formula & system & functional & shortest distance from the molecule's Hf to the surface's Ru [Å] & height of the precursor's Hf above the undisturbed layer's top heavy atom [Å] & net Bader charge of the adsorbed molecule [e] \\
\hline
clean Ru(0001) & HfI4 adsorbed on a full inhibitor layer of trimethoxy(propyl)silane (bound by Si(nPr)(OMe)3 → SiC6H15O3* + ½ H2; 1.9 per nm²), less one molecule per cell,, 1.57 nm² cell & r²SCAN+rVV10 & 2.61 & -3.2 & -0.08 \\